Calculated properties

decomposition of SiHCl3* to SiCl3* + H* on Ru/Si-terminated RuSi(110) in the CsCl structure type, preloaded with 7.2 Cl/nm², 0.97 nm² cell / rev-vdW-DF2 (remark: the layer rearranges into a higher form than its reference, and a lower one may exist; a lower path may have been missed; DFT didn't follow the whole path) / Si-H distance in the transition state (breaking bond) 2.13 Å / magnitude of the transition state's imaginary frequency (rigid slab) 209 cm-1 / net Bader charge on the adsorbate in the transition state -0.14 e / zero-point correction to the forward barrier -0.08 eV
reaction SiH3Cl* → SiH2Cl* + H* on Si-terminated tetragonal MoSi2(112) precovered with 3.6 (Cp) per nm², 1.65 nm² cell / rev-vdW-DF2 (remark: the layer rearranges into a higher form than its reference, and a lower one may exist; the search may have missed a lower arrangement of the layer) / Si-H distance in the transition state (breaking bond) 1.82 Å / magnitude of the transition state's imaginary frequency (rigid slab) 173 cm-1 / net Bader charge on the adsorbate in the transition state -0.51 e / zero-point correction to the forward barrier -0.07 eV
the reaction Si3H8* → SiH3SiHSiH3* + H* on Si-terminated PtSi(011) (axes b < a < c) precovered with 5.1 F per nm², 1.58 nm² cell / rev-vdW-DF2 / Si-H distance in the transition state (breaking bond) 2.00 Å / magnitude of the transition state's imaginary frequency (rigid slab) 285 cm-1 / net Bader charge on the adsorbate in the transition state 0.40 e / zero-point correction to the forward barrier -0.04 eV